compound & symmetry & system & method & result \\
\hline
cubic cadmium(II) sulfide & F-43m & tin dopant on a sulfur site & HSE06 & r_min(Sn–S), charge state q = +4 2.60 Å; Sn off-site displacement, q = +4 2.04 Å; r_min(Sn–Cd), charge state q = +1 2.91 Å; Sn off-site displacement, q = +1 0.02 Å; r_min(Sn–Cd), charge state q = 0 2.69 Å; Sn off-site displacement, q = 0 0.05 Å \\
1T-hafnium disulphide & - & tin dopant on a sulfur site & DD-RSH-CAM & r_min(Sn–S), charge state q = +4 2.57 Å; Sn off-site displacement, q = +4 1.38 Å; r_min(Sn–S), charge state q = +2 2.63 Å; Sn off-site displacement, q = +2 1.00 Å; r_min(Sn–Hf), charge state q = 0 3.00 Å; Sn off-site displacement, q = 0 0.64 Å \\